Within DD-PBE0 + transition-state theory with r2SCAN prefactors, oxygen vacancy (V_O) in a-InGaZnO4 (model 4 (168 atoms/cell)) (remark: a learned potential made the glass; not checked against measurements) is found to have an activation energy of the defect's diffusivity (charge +2, 100 to 400 °C) of 1.51 eV and a log10 of the diffusivity's Arrhenius prefactor in cm²/s (charge +2, 100 to 400 °C) of -1.2.